## tetragonal Sr$_{2}$FeO$_{3}$Br [#129]
r²SCAN+U+rVV10 results
m$_{e}$*: 31.00 m₀

## Cs2PdSb2 [Cmcm]
r²SCAN+rVV10 results
m$_{e}$*: 0.70 m₀

## Cu2HgO4 [I41/amd]
r2SCAN meta-GGA results
m$_{e}$*: 1.60 m₀

## K2BaZn2Se4 [C2/m]
r²SCAN+rVV10 results
m$_{e}$*: 0.28 m₀

## cubic Tl$_{4}$SrMn$_{3}$F$_{12}$ [#229]
r²SCAN+U results
m$_{e}$*: 0.57 m₀

## monoclinic Rb$_{2}$MoCl$_{2}$F$_{4}$ [#12]
r²SCAN+U results
m$_{e}$*: 21.00 m₀

## trigonal TlNiInBr$_{6}$ [#149]
r²SCAN+U+rVV10 results
m$_{e}$*: 5.70 m₀

## triclinic PdTeBrCl [#2]
r²SCAN+rVV10 results
m$_{e}$*: 0.64 m₀

## monoclinic CaSnCl$_{4}$ [#12]
r²SCAN+rVV10 results
m$_{e}$*: 0.96 m₀

## monoclinic K$_{3}$Bi$_{2}$PuSe$_{6}$ [#12]
r²SCAN+rVV10 results
m$_{e}$*: 21.00 m₀

## Cs2TiI5 [I4mm]
r²SCAN+U+rVV10 results
m$_{e}$*: 22.00 m₀

## orthorhombic SmErCr$_{2}$O$_{8}$ [#22]
r²SCAN+U results
m$_{e}$*: 4.10 m₀

## orthorhombic C$_{2}$H$_{3}$Cl$_{3}$ [#62]
r²SCAN+rVV10 results
m$_{e}$*: 1.60 m₀

## triclinic LiMnHP$_{2}$O$_{7}$ [#2]
r²SCAN+U results
m$_{e}$*: 0.57 m₀

## CsMnH3 [P63/mmc]
r2SCAN meta-GGA results
m$_{e}$*: 1.00 m₀

## Sr2CoO4 [Cmce]
r²SCAN+U results
m$_{e}$*: 5.20 m₀